DFT (PBEsol) run on Cu3Sr [R-3m, No. 166] finished: volume = 19.3 Å³ per atom
MACE-MPA-0 (machine-learned potential) run on NbTaCN [P3m1, No. 156], neutral Nb monovacancy (site 3 of 3), 48-atom supercell, referenced to the pure elements finished: formation energy = 2.84 eV